First-principles data

* Cs₂AcNpSe₄ (P2/m): r2SCAN+rVV10 average Bader charge of Cs 0.77 e, average Bader charge of Ac 1.99 e, average Bader charge of Np 1.82 e, average Bader charge of Se -1.34 e
* HfSnSe₃ (Pnma): r2SCAN+rVV10 electron effective mass m* 0.61 mₑ
* Ca₃NiAg (P2₁/m): DFT (r2SCAN) average Bader charge of Ca 1.24 e, average Bader charge of Ni -1.48 e, average Bader charge of Ag -2.23 e
* Ag5GaAl (Cmcm): DFT (r2SCAN) spectral width of the hyperbolic regime 0.00 eV, mean interband ε″ (800–2500 nm) 48